DFT results

With PBE, we obtain for the neutral hydrogen interstitial in B20 PtAl (32-atom supercell) a near-Fermi-level density of states (DOS, window half-width ≈ 0.4 eV) of 0.118 states/eV per atom. With MS2, we obtain for a 2D slab of WMoTe₄ a near-Fermi-level density of states (DOS, window half-width ≈ 0.4 eV) of 0.222 states/eV per atom.